DFT-r2SCAN gives CrAsS (space group P2₁3) (remark: without LO-TO splitting) a highest Γ-point phonon frequency of 357 cm^-1.